First-principles data

Within LDA, hexagonal CoHf$_3$Sb$_2$Ti$_3$ (P$\bar{6}$2m) (lattice fixed to that of Hf$_3$Zr$_3$CoSb$_2$) is found to have a density of states N(E) averaged over approximately E$_F$ ± 0.2 eV of 0.872 states/eV per atom.
Within PBEsol, tetragonal Co$_4$GaRu$_3$ (P4/mmm) (lattice fixed to that of Fe$_3$Co$_4$Ga) is found to have a density of states N(E) averaged over approximately E$_F$ ± 0.2 eV of 1.405 states/eV per atom, a spin polarisation near the Fermi level of -28.17 %, a maximum site-projected spin moment of 1.268 μ_B, a magnetocrystalline anisotropy K per atom (K > 0 for an easy axis) of 0.019 meV/atom, a volumetric magnetocrystalline anisotropy K$_{mc}$ (positive for easy axis, negative for easy plane) of 0.272 MJ/m³ and a local orbital moment on the most magnetic species of 0.058 μ_B.
Within r2SCAN, tetragonal Fe$_4$RuTi$_5$ (P4/mmm) is found to have a density of states N(E) averaged over approximately E$_F$ ± 0.2 eV of 0.202 states/eV per atom.
Within AM05, CdZr3O (Cmcm) is found to have a density of states N(E) averaged over approximately E$_F$ ± 0.2 eV of 0.684 states/eV per atom.